Crystal; Symmetry; Functional; Result; experiment
LiScOSe; I-4m2; r²SCAN shifted to the HSE06 gap; "zero-frequency electronic refractive index 2.28; optical dielectric constant 5.18; refractive index n (λ = 589 nm) 2.39; static electronic birefringence 0.024; birefringence value (Δn) at λ = 589 nm 0.038; direct absorption onset at α = 1 μm⁻¹ 3.31 eV"; -
rhombohedral Cs₂AcIO₆; #166; r²SCAN shifted to the HSE06 gap; "zero-frequency electronic refractive index 1.81; optical dielectric constant 3.26; refractive index n (λ = 589 nm) 1.83; static electronic birefringence 0.021; birefringence value (Δn) at λ = 589 nm 0.023; V-number 44"; -
C7H9ClN4O2; P-1; r²SCAN+rVV10 shifted to the HSE06 gap; "zero-frequency electronic refractive index 1.87; optical dielectric constant 3.51; refractive index n (λ = 589 nm) 2.00; static electronic birefringence 0.639; birefringence value (Δn) at λ = 589 nm 0.880; direct absorption onset at α = 1 μm⁻¹ 3.10 eV"; -
PbGdCuSe3; Cmcm; r²SCAN+rVV10 shifted to the HSE06 gap; "zero-frequency electronic refractive index 3.07; optical dielectric constant 9.42; refractive index n (λ = 589 nm) 3.55; static electronic birefringence 0.178; birefringence value (Δn) at λ = 589 nm 0.346; direct absorption onset at α = 1 μm⁻¹ 2.18 eV"; -
triclinic C₁₄H₃₄CuN₄O₁₈S₂; #2; r²SCAN+rVV10 shifted to the HSE06 gap; "zero-frequency electronic refractive index 1.60; optical dielectric constant 2.55; refractive index n (λ = 589 nm) 1.62; static electronic birefringence 0.213; birefringence value (Δn) at λ = 589 nm 0.230; V-number 48"; -
orthorhombic Rb₄I₃Br; #65; r²SCAN shifted to the HSE06 gap + SOC; "zero-frequency electronic refractive index 1.68; optical dielectric constant 2.81; refractive index n (λ = 589 nm) 1.71; static electronic birefringence 0.001; birefringence value (Δn) at λ = 589 nm 0.001; V-number 28"; -
orthorhombic I₂BrCl; #36; r²SCAN+rVV10 shifted to the HSE06 gap; "zero-frequency electronic refractive index 2.37; optical dielectric constant 5.62; refractive index n (λ = 589 nm) 2.65; static electronic birefringence 1.154; birefringence value (Δn) at λ = 589 nm 1.578; V-number 5.4"; -
monoclinic TlPr(SeO₃)₂; #15; r²SCAN shifted to the HSE06 gap; "zero-frequency electronic refractive index 1.93; optical dielectric constant 3.72; refractive index n (λ = 589 nm) 1.97; static electronic birefringence 0.117; birefringence value (Δn) at λ = 589 nm 0.128; V-number 30"; -
triclinic C₂₂H₂₈N₆O₈Zn; #2; r²SCAN+rVV10 shifted to the HSE06 gap; "zero-frequency electronic refractive index 1.78; optical dielectric constant 3.17; refractive index n (λ = 589 nm) 1.84; static electronic birefringence 0.418; birefringence value (Δn) at λ = 589 nm 0.512; V-number 16"; -
monoclinic Ag₂Sc₂US₆; #12; r²SCAN shifted to the HSE06 gap; "zero-frequency electronic refractive index 2.44; optical dielectric constant 5.97; refractive index n (λ = 589 nm) 2.59; static electronic birefringence 0.133; birefringence value (Δn) at λ = 589 nm 0.184; direct absorption onset at α = 1 μm⁻¹ 2.54 eV"; -
Fr3Ag3As2; R-3m; r²SCAN+rVV10 shifted to the HSE06 gap; "zero-frequency electronic refractive index 2.68; optical dielectric constant 7.20; refractive index n (λ = 589 nm) 3.28; static electronic birefringence 0.026; birefringence value (Δn) at λ = 589 nm 0.102; direct absorption onset at α = 1 μm⁻¹ 2.03 eV"; -
rhombohedral C₈H₂₄As₆BiN₂RbS₁₂; #148; r²SCAN shifted to the HSE06 gap + SOC; "zero-frequency electronic refractive index 2.34; optical dielectric constant 5.45; refractive index n (λ = 589 nm) 2.55; static electronic birefringence 0.293; birefringence value (Δn) at λ = 589 nm 0.398; V-number 5.0"; -
cubic Rb₄SrU₃S₁₂; #229; r²SCAN+rVV10 shifted to the HSE06 gap; "zero-frequency electronic refractive index 2.85; optical dielectric constant 8.12; refractive index n (λ = 589 nm) 2.16; direct absorption onset at α = 1 μm⁻¹ 1.36 eV; calculated E_onset − Eg 0.03 eV; direct absorption onset at α = 10 μm⁻¹ 1.43 eV"; -
tetragonal BaSrH₂Cl₂; #99; r²SCAN shifted to the HSE06 gap; "zero-frequency electronic refractive index 1.82; optical dielectric constant 3.32; refractive index n (λ = 589 nm) 1.86; static electronic birefringence 0.000; birefringence value (Δn) at λ = 589 nm 0.002; V-number 34"; -
cubic SiF₄; #217; r²SCAN+rVV10 shifted to the HSE06 gap; "zero-frequency electronic refractive index 1.31; optical dielectric constant 1.72; refractive index n (λ = 589 nm) 1.32; V-number 140; direct absorption onset at α = 1 μm⁻¹ 11.13 eV; calculated E_onset − Eg 0.82 eV"; -
maricite-type NaFePO₄; -; r²SCAN+U shifted to the HSE06 gap; "zero-frequency electronic refractive index 1.68; optical dielectric constant 2.83; refractive index n (λ = 589 nm) 1.70; static electronic birefringence 0.009; birefringence value (Δn) at λ = 589 nm 0.010; V-number 48"; refractive index 1.695 (maricite, at 589 nm)
orthorhombic RbU₃O₉; #65; r²SCAN+U shifted to the HSE06 gap; "zero-frequency electronic refractive index 2.06; optical dielectric constant 4.23; refractive index n (λ = 589 nm) 2.13; static electronic birefringence 0.048; birefringence value (Δn) at λ = 589 nm 0.054; V-number 19"; -
SrMn(PO4)2; P-3; r²SCAN+U shifted to the HSE06 gap; "zero-frequency electronic refractive index 1.93; optical dielectric constant 3.74; refractive index n (λ = 589 nm) 2.02; static electronic birefringence 0.043; birefringence value (Δn) at λ = 589 nm 0.052; V-number 14"; -
trigonal Rb₃AgMo₂O₈; #164; r²SCAN shifted to the HSE06 gap; "zero-frequency electronic refractive index 1.84; optical dielectric constant 3.38; refractive index n (λ = 589 nm) 1.87; static electronic birefringence 0.023; birefringence value (Δn) at λ = 589 nm 0.022; V-number 32"; -
tetragonal Ti₃Pt₄Sb₄; #121; r²SCAN shifted to the HSE06 gap; "zero-frequency electronic refractive index 3.93; optical dielectric constant 15.4; refractive index n (λ = 589 nm) 5.48; static electronic birefringence 0.070; birefringence value (Δn) at λ = 589 nm 0.093; direct absorption onset at α = 1 μm⁻¹ 1.94 eV"; -
orthorhombic NH₄B₃H₈; #63; r²SCAN+rVV10 shifted to the HSE06 gap; "zero-frequency electronic refractive index 1.65; optical dielectric constant 2.71; refractive index n (λ = 589 nm) 1.66; static electronic birefringence 0.081; birefringence value (Δn) at λ = 589 nm 0.087; V-number 49"; -
monoclinic C₁₈H₁₃NO; #15; r²SCAN+rVV10 shifted to the HSE06 gap; "zero-frequency electronic refractive index 1.87; optical dielectric constant 3.50; refractive index n (λ = 589 nm) 1.94; static electronic birefringence 0.335; birefringence value (Δn) at λ = 589 nm 0.419; V-number 15"; -
triclinic YPSe₂S₂; #2; r²SCAN+rVV10 shifted to the HSE06 gap; "zero-frequency electronic refractive index 2.39; optical dielectric constant 5.72; refractive index n (λ = 589 nm) 2.55; static electronic birefringence 0.193; birefringence value (Δn) at λ = 589 nm 0.254; direct absorption onset at α = 1 μm⁻¹ 2.59 eV"; -
monoclinic NaTlNpS₃; #11; r²SCAN+rVV10 shifted to the HSE06 gap; "zero-frequency electronic refractive index 2.53; optical dielectric constant 6.41; refractive index n (λ = 589 nm) 2.89; static electronic birefringence 0.099; birefringence value (Δn) at λ = 589 nm 0.232; direct absorption onset at α = 1 μm⁻¹ 2.07 eV"; -
monoclinic C₇H₁₀N₂; #14; r²SCAN+rVV10 shifted to the HSE06 gap; "zero-frequency electronic refractive index 1.76; optical dielectric constant 3.11; refractive index n (λ = 589 nm) 1.81; static electronic birefringence 0.193; birefringence value (Δn) at λ = 589 nm 0.224; V-number 20"; -
monoclinic FePdBr₆; #12; r²SCAN+U+rVV10 shifted to the HSE06 gap; "zero-frequency electronic refractive index 3.06; optical dielectric constant 9.36; refractive index n (λ = 589 nm) 3.31; static electronic birefringence 0.988; birefringence value (Δn) at λ = 589 nm 0.721; direct absorption onset at α = 1 μm⁻¹ 1.22 eV"; -
monoclinic C₁₂H₁₁IN₂S; #9; r²SCAN+rVV10 shifted to the HSE06 gap; "zero-frequency electronic refractive index 1.87; optical dielectric constant 3.49; refractive index n (λ = 589 nm) 1.93; static electronic birefringence 0.413; birefringence value (Δn) at λ = 589 nm 0.479; V-number 19"; -
orthorhombic CsKPtS₂; #44; r²SCAN+rVV10 shifted to the HSE06 gap; "zero-frequency electronic refractive index 2.29; optical dielectric constant 5.25; refractive index n (λ = 589 nm) 2.43; static electronic birefringence 0.540; birefringence value (Δn) at λ = 589 nm 0.690; direct absorption onset at α = 1 μm⁻¹ 2.99 eV"; -
monoclinic GaAlS₃; #12; r²SCAN+rVV10 shifted to the HSE06 gap; "zero-frequency electronic refractive index 2.33; optical dielectric constant 5.45; refractive index n (λ = 589 nm) 2.44; static electronic birefringence 0.142; birefringence value (Δn) at λ = 589 nm 0.152; V-number 17"; -
CeMnI6; P-31m; r²SCAN+U+rVV10 shifted to the HSE06 gap; "zero-frequency electronic refractive index 2.31; optical dielectric constant 5.33; refractive index n (λ = 589 nm) 2.34; static electronic birefringence 0.173; birefringence value (Δn) at λ = 589 nm 0.678; direct absorption onset at α = 1 μm⁻¹ 1.72 eV"; -
trigonal RbNaSnF₆; #163; r²SCAN shifted to the HSE06 gap; "zero-frequency electronic refractive index 1.35; optical dielectric constant 1.83; refractive index n (λ = 589 nm) 1.36; static electronic birefringence 0.005; birefringence value (Δn) at λ = 589 nm 0.005; V-number 91"; -
monoclinic Cs₄Nb₃Si₄O₁₇; #12; r²SCAN shifted to the HSE06 gap; "zero-frequency electronic refractive index 2.33; optical dielectric constant 5.42; static electronic birefringence 1.209; birefringence value (Δn) at λ = 589 nm 1.438; direct absorption onset at α = 1 μm⁻¹ 1.03 eV; calculated E_onset − Eg 0.20 eV"; -